| Compound | Symmetry | System | Theory | Remark | Ionization energy [eV] | experiment |
|---|---|---|---|---|---|---|
| Bi3SbSe6 | - | sheet | DFT (PBEsol) | doubtful | 5.75 | - |
| Sb2SeTe2 | R3m | sheet, 3 layers | HSE06 hybrid DFT | doubtful | 5.49 | - |
| Cd3S2Se (11-20) | P3m1 | 8.5 Å film | HSE06 hybrid DFT | - | 6.52 | - |
| 4H-stannic sulfide | P63mc | sheet, 1 layer | PBE+D3 | - | 6.76 | SnS2 (P-3m1): ionisation energy 6.44 eV (single crystal, 300 K, slight surface contamination, possible band bending, XPS) |
| wurtzite zinc(II) sulfide (10-10) | - | 16.4 Å film | DFT (PBE) | - | 5.97 | ZnS (phase not stated): ionisation energy 7.6 eV |
| β-potassium bismuth disulfide (11-20) | - | 10.4 Å film | PBEsol+D3(BJ) | - | 4.35 | - |
| LiBeAs (100) | P4/nmm | 9.4 Å film | DFT (PBEsol) | - | 4.26 | - |
| ordered Sr0.5Ba0.5H2 (101) | P4/mmm | 14.1 Å film | r2SCAN meta-GGA | - | 4.24 | - |